First-principles data

Task: estimate the r2SCAN result for the Ca3Ir4Ge4(1 1 0) surface (space group I-43m) (terminated by Ir over Ge and, on the other side, terminated by CaIr2Ge2 over Ir).
Answer: average surface formation energy 1.32 J/m2 and directionally averaged mean tensile surface stress f 0.7 N/m

Q: What does r2SCAN give for the GdAl3(01-12) surface (space group R-3m) (terminated by Al over Gd and, on the other side, terminated by 2 Al over GdAl)?
A: The average surface formation energy is 1.26 J/m2 and the directionally averaged mean tensile surface stress f is 1.2 N/m.

Task: estimate the r2SCAN result for the W2NiP3(0 0 1) surface (space group C2/m) (terminated by a half-occupied layer of P over P and W and, on the other side, terminated by a half-occupied layer of P over W).
Answer: average surface formation energy 1.76 J/m2 and directionally averaged mean tensile surface stress f 0.4 N/m

Task: estimate the r2SCAN result for the L12 Fe3Al(1 0 0) surface (space group Pm-3m) (terminated by 2 Fe over FeAl and, on the other side, terminated by FeAl over 2 Fe).
Answer: average surface formation energy 2.35 J/m2 and directionally averaged mean tensile surface stress f 2.1 N/m

Task: estimate the r²SCAN+rVV10 result for the Cu2InAlTe4(0 0 1) surface (space group I-4) (terminated by a half-occupied layer of CuIn over 2 Te).
Answer: average surface formation energy 0.63 J/m2, depth of empty surface states below the conduction band minimum 0.82 eV and directionally averaged mean tensile surface stress f 0.7 N/m

Task: estimate the r2SCAN result for the Ba2Ag2NiO2Se2(1 0 3) surface (space group I4/mmm) (terminated by NiO over BaAg and, on the other side, terminated by BaAg over OSe2).
Answer: average surface formation energy 0.62 J/m2, filled surface-state level above Ev 0.28 eV and directionally averaged mean tensile surface stress f 0.4 N/m

Task: estimate the r²SCAN+rVV10 result for the TeSe(1 1 -1) surface (space group P1) (terminated by a half-occupied layer of Se over Te, Te, Se and Se and, on the other side, terminated by a half-occupied layer of Se over Te).
Answer: average surface formation energy 0.30 J/m2 and directionally averaged mean tensile surface stress f 0.4 N/m

Q: What does r2SCAN give for the cubic antiperovskite Ca3AuN(1 0 0) surface (terminated by Ca2N over CaAu and, on the other side, terminated by CaAu over Ca2N)?
A: The average surface formation energy is 0.69 J/m2 and the directionally averaged mean tensile surface stress f is 0.9 N/m.

Task: estimate the r2SCAN result for the ε-Co3N(0001) surface (terminated by N over 3 Co and, on the other side, terminated by 3 Co over N).
Answer: average surface formation energy 1.89 J/m2 and directionally averaged mean tensile surface stress f 2.0 N/m

Task: estimate the r2SCAN result for the ScMg5In2(1 0 0) surface (space group Amm2) (terminated by Mg3In over ScMg2In and, on the other side, terminated by ScMg2In over Mg3In).
Answer: average surface formation energy 0.71 J/m2 and directionally averaged mean tensile surface stress f 1.3 N/m

Q: What does r2SCAN give for the Sr2YbReO6(3 1 1) surface (space group Fm-3m) (terminated by SrO (out of SrO2) over O and, on the other side, terminated by O (out of SrO2) over Re)?
A: The average surface formation energy is 1.15 J/m2 and the directionally averaged mean tensile surface stress f is 0.9 N/m.

Task: estimate the r2SCAN result for the (0001) surface of MnPdSi (space group P-62m) (ending in Pd3Si2 over Mn3Si and, on the other side, ending in Mn3Si over Pd3Si2).
Answer: average surface formation energy 1.74 J/m2 and directionally averaged mean tensile surface stress f 0.3 N/m

Task: estimate the r²SCAN+U result for the BaSrMnWO6(1 0 0) surface (space group F-43m) (terminated by O over BaSr and, on the other side, terminated by MnWO4 over O).
Answer: average surface formation energy 1.14 J/m2, filled surface-state level above Ev 0.57 eV and directionally averaged mean tensile surface stress f 1.5 N/m

Task: estimate the r²SCAN+rVV10 result for the La4SiAs2(2 1 1) surface (space group I-42d) (terminated by a half-occupied layer of La over 2 La and SiAs and, on the other side, terminated by a half-occupied layer of La over 2 La and 2 As).
Answer: average surface formation energy 1.14 J/m2 and directionally averaged mean tensile surface stress f 0.7 N/m

Task: estimate the r2SCAN result for the epsilon-Ag3Sn(0 1 0) surface (terminated by AgSn over 2 Ag and, on the other side, terminated by 2 Ag over AgSn).
Answer: average surface formation energy 0.82 J/m2 and directionally averaged mean tensile surface stress f 0.7 N/m

Q: What does r²SCAN+rVV10 give for the ordered Cd0.75Zn0.25Se(1 1 0) surface (space group P-43m) (terminated by Se over 2 Cd and, on the other side, terminated by CdZnSe2 over Se)?
A: The average surface formation energy is 0.48 J/m2 and the directionally averaged mean tensile surface stress f is 0.3 N/m.

Task: estimate the r2SCAN result for the ZnBe2Se3(1 0 1) surface (space group Cc) (terminated by Se over ZnBe2Se).
Answer: average surface formation energy 0.49 J/m2, depth of empty surface states below the conduction band minimum 0.25 eV and directionally averaged mean tensile surface stress f 0.4 N/m

Q: What does r2SCAN give for the Ti3GaC(0 1 0) surface (space group Cmcm) (terminated by 2 Ga over 2 Ti and, on the other side, terminated by 2 Ti over Ti)?
A: The average surface formation energy is 2.27 J/m2 and the directionally averaged mean tensile surface stress f is 1.4 N/m.

Task: estimate the r2SCAN result for the ScRh4In3(1 0 1) surface (space group I4/mmm) (terminated by a half-occupied layer of Rh over In, Rh, In, Rh and Sc and, on the other side, terminated by a half-occupied layer of Rh over In, Rh and Sc).
Answer: average surface formation energy 1.68 J/m2 and directionally averaged mean tensile surface stress f 2.2 N/m

Q: What does r2SCAN give for the (10-10) surface of YPtP (space group P-6m2) (ending in P over Y and, on the other side, ending in Pt over Y)?
A: The average surface formation energy is 1.78 J/m2 and the directionally averaged mean tensile surface stress f is 2.8 N/m.

Task: estimate the r2SCAN result for the (10-11) surface of Y2Fe17C3 (space group R-3m) (ending in half a plane of Fe over Fe and Fe4C and, on the other side, ending in half a plane of Fe over 2 Fe).
Answer: average surface formation energy 2.43 J/m2 and directionally averaged mean tensile surface stress f 1.4 N/m

Q: What does r2SCAN give for the La2Pd3AuSn2(0001) surface (space group P3m1) (terminated by Au over La and, on the other side, terminated by Sn over Pd)?
A: The average surface formation energy is 0.99 J/m2 and the directionally averaged mean tensile surface stress f is 1.0 N/m.

Q: What does r2SCAN give for the (001) surface of La16Ni8O33 (space group I-4) (ending in 4 O over 4 La, O and Ni4O4 and, on the other side, ending in 4 O over 4 La, O and Ni4O7)?
A: The average surface formation energy is 1.09 J/m2 and the directionally averaged mean tensile surface stress f is 2.4 N/m.

Task: estimate the r2SCAN result for the HfSe(10-10) surface (space group P-6m2) (terminated by Hf over Se and, on the other side, terminated by Se over Hf).
Answer: average surface formation energy 1.57 J/m2 and directionally averaged mean tensile surface stress f 2.2 N/m

Task: estimate the r2SCAN result for the (112) surface of Cu3FeS4 (space group I-42m) (ending in 0.5 S (out of 4 S) over Cu3Fe and, on the other side, ending in 3.5 S (out of 4 S) over Cu3Fe).
Answer: average surface formation energy 0.62 J/m2 and directionally averaged mean tensile surface stress f -0.7 N/m

Q: What does r2SCAN give for the YFeCoB2(1 0 1) surface (space group I-4m2) (terminated by B over Co and, on the other side, terminated by B over Fe)?
A: The average surface formation energy is 2.70 J/m2 and the directionally averaged mean tensile surface stress f is 1.1 N/m.

Task: estimate the r2SCAN result for the ZrPtGa(10-10) surface (space group P-62c) (terminated by a half-occupied layer of Ga over 2 Pt and, on the other side, terminated by a half-occupied layer of Ga over Zr).
Answer: average surface formation energy 2.04 J/m2 and directionally averaged mean tensile surface stress f 1.5 N/m

Q: What does r²SCAN+rVV10 give for the luzonite-type In0.75Ga0.25As(2 1 0) surface (space group P-43m) (terminated by a half-occupied layer of As over 2 In and, on the other side, terminated by a half-occupied layer of As over As and InGa)?
A: The average surface formation energy is 0.96 J/m2 and the directionally averaged mean tensile surface stress f is 1.3 N/m.

Task: estimate the r2SCAN result for the La2Ni2Zn3Al(1 0 0) surface (space group Cm) (terminated by a half-occupied layer of La over 2 Zn and, on the other side, terminated by a half-occupied layer of La over La and ZnAl).
Answer: average surface formation energy 1.14 J/m2 and directionally averaged mean tensile surface stress f 1.3 N/m

Task: estimate the r²SCAN+rVV10 result for the Bi2Se(01-12) surface (space group P-3m1) (terminated by Bi over Bi and Bi and, on the other side, terminated by Se over Bi).
Answer: average surface formation energy 0.52 J/m2 and directionally averaged mean tensile surface stress f 0.2 N/m

Task: estimate the r²SCAN+rVV10 result for the (100) surface of Cd4TeSe3 (space group P-43m) (ending in half a plane of Cd over 2 Se and, on the other side, ending in half a plane of Cd over TeSe).
Answer: average surface formation energy 0.52 J/m2 and directionally averaged mean tensile surface stress f 0.1 N/m

Q: What does r2SCAN give for a (0 0 1)-oriented surface of usovite (Ba2CaMgAl2F14) (terminated by a half-occupied layer of Ca over F)?
A: The average surface formation energy is 0.71 J/m2, the filled surface-state level above Ev is 0.72 eV, the depth of empty surface states below the conduction band minimum is 1.11 eV and the directionally averaged mean tensile surface stress f is -0.1 N/m.